Simulation summary

* B2 RuGa in Pm-3m: DFT-PBEsol (remark: not checked against measurements) ρ₀λ product (constant mean free path approximation) 5.69 ×10⁻¹⁶ Ω m²
* Sc4Ru7Ge6 in Im-3m, r2SCAN structure: LAK + Boltzmann transport with a constant mean free path (remark: not checked against measurements) three-axis average of the transverse orbital MR at a field-mean free path product of 100 T nm 3.9 %, three-axis average of the transverse orbital MR at a field-mean free path product of 1000 T nm 85 %, orbital LMR at B × MFP = 100 T nm (mean of three axes) 2.2 %, orbital LMR at B × MFP = 1000 T nm (mean of three axes) 24 %